DFT results

Q: What does ωB97M-V//r2SCAN+rVV10 give for bis(cyclopentadienyl)dimethylhafnium adsorbed on a full inhibitor layer of (dimethylamino)trimethylsilane (bound by SiMe3(NMe2) + H* → SiC3H9* + C2H7N; 2.8 per nm²), less one molecule per cell, on amorphous SiO2 film surface with an areal OH density of 4.1/nm² (1.45 nm² supercell) (remark: not checked against measurements; one patch of a glass that a learned potential made; the slab has a lower form)?
A: The molecular adsorption energy (negative if bound) is -0.89 eV.

Q: What does rev-vdW-DF2//r2SCAN+rVV10 give for (benzene)(1,3-cyclohexadiene)ruthenium adsorbed on a full inhibitor layer of acetylacetone (enol) (bound by Hacac → C5H7O2* + ½ H2; 2.5 per nm²), less one molecule per cell, on pristine Ru(0001) (1.57 nm² supercell) (remark: not checked against measurements)?
A: The molecular adsorption energy (negative if bound) is -0.77 eV.

Q: What does RPBE//r2SCAN+rVV10 give for aniline adsorbed on W(110)-(2×1)-O (0.5 ML, threefold hollow sites) (1.13 nm² supercell) (remark: not checked against measurements)?
A: The molecular adsorption energy (negative if bound) is 0.06 eV.

Task: estimate the optB88-vdW//r2SCAN+rVV10 result for bis(tert-butylimido)bis(dimethylamido)molybdenum adsorbed on a full inhibitor layer of acetylacetone (enol) (bound by Hacac + OH* → C5H7O2* + H2O; 3.6 per nm²), less one molecule per cell, on amorphous Al2O3 with 7.2 OH per nm² (1.11 nm² cell) (remark: not checked against measurements; crowded by its periodic images; one patch of a glass that a learned potential made; the slab has a lower form).
Answer: molecular adsorption energy (negative if bound) -1.47 eV

Q: What does rev-vdW-DF2//r2SCAN+rVV10 give for TiCl4 adsorbed on a full inhibitor layer of acetic acid (bound by AcOH → C2H3O2* + ½ H2; 5.6 per nm²), less one molecule per cell, on bare TiN(100) (1.78 nm² cell) (remark: not checked against measurements)?
A: The molecular adsorption energy (negative if bound) is -1.36 eV.

Task: estimate the HSE06-D3(BJ)//r2SCAN+rVV10 result for tricarbonyl(trimethylenemethane)ruthenium adsorbed on a full inhibitor layer of butylphosphonic acid (bound by BuPO3H2 + OH* → PC4H10O3* + H2O; 3.4 per nm²) on amorphous TiO2 film surface with an areal OH density of 4.1/nm² (1.46 nm² supercell) (remark: not checked against measurements; one patch of a glass that a learned potential made).
Answer: molecular adsorption energy (negative if bound) -0.76 eV

Q: What does rev-vdW-DF2//r2SCAN+rVV10 give for tetrakis(dimethylamido)hafnium adsorbed on a full inhibitor layer of butanethiol (bound by BuSH → C4H9S* + ½ H2; 5.9 per nm²), less one molecule per cell, on pristine Mo(110) (1.54 nm² supercell) (remark: not checked against measurements)?
A: The molecular adsorption energy (negative if bound) is -0.51 eV.

Task: estimate the ωB97M-V//r2SCAN+rVV10 result for tetrakis(dimethylamido)hafnium adsorbed on a full inhibitor layer of acetylacetone (enol) (bound by Hacac + OH* → C5H7O2* + H2O; 3.1 per nm²), less one molecule per cell, on amorphous Ta2O5 film surface with an areal OH density of 4.7/nm² (1.27 nm² supercell) (remark: not checked against measurements; one patch of a glass that a learned potential made; the slab has a lower form).
Answer: molecular adsorption energy (negative if bound) -0.91 eV

Q: What does r2SCAN+rVV10 give for methoxo(methyl)bis(methylcyclopentadienyl)hafnium adsorbed on a full inhibitor layer of butylphosphonic acid (bound by BuPO3H2 + OH* → PC4H10O3* + H2O; 3.3 per nm²), less one molecule per cell, on amorphous HfO2 film surface with an areal OH density of 6.7/nm² (1.19 nm² supercell) (remark: not checked against measurements; one patch of a glass that a learned potential made)?
A: The molecular adsorption energy (negative if bound) is -1.16 eV.

Q: What does optB88-vdW//r2SCAN+rVV10 give for diethyl disulfide adsorbed on amorphous Si3N4 with 4.3×10¹⁴ cm⁻² NH2 and 4.3×10¹⁴ cm⁻² NH (1.16 nm² supercell) (remark: not checked against measurements; one patch of a glass that a learned potential made; the slab has a lower form)?
A: The molecular adsorption energy (negative if bound) is -0.87 eV.

Q: What does r2SCAN+rVV10 give for tetrakis(dimethylamido)hafnium adsorbed on a full inhibitor layer of 1,3-dimethylimidazol-2-ylidene (bound by IMe → C5H7N2* + ½ H2; 3.4 per nm²), less one molecule per cell, on pristine Cu(111) (1.48 nm² supercell) (remark: not checked against measurements)?
A: The molecular adsorption energy (negative if bound) is -1.08 eV.

Q: What does HSE06-D3(BJ)//r2SCAN+rVV10 give for H2O adsorbed on a full inhibitor layer of aniline (bound by aniline + OH* → C6H6N* + H2O; 2.7 per nm²) on a-MoO3 surface (4.1 OH nm⁻²) representing the native oxide of molybdenum (1.46 nm² supercell) (remark: r2SCAN+rVV10 missed its lab check on layers' densities and losses; one patch of a glass that a learned potential made)?
A: The molecular adsorption energy (negative if bound) is -0.05 eV.

Q: What does r2SCAN+rVV10 give for tricarbonyl(trimethylenemethane)ruthenium adsorbed on a full inhibitor layer of butanethiol (bound by BuSH + OH* → C4H9S* + H2O; 3.0 per nm²) on hydroxylated monoclinic ZrO2(-111) facet bearing 4.5 bridging OH groups per square nanometer (1.33 nm² supercell) (remark: not checked against measurements; includes a rearrangement of the surface)?
A: The molecular adsorption energy (negative if bound) is -0.83 eV.

Task: estimate the r2SCAN+rVV10 result for WF6 adsorbed on native-oxide model for ruthenium consisting of a disordered RuO2 layer on Ru(0001) with 3.8 OH per square nanometre (1.57 nm² supercell) (remark: not checked against measurements; includes a rearrangement of the surface; one patch of a glass that a learned potential made).
Answer: molecular adsorption energy (negative if bound) -1.34 eV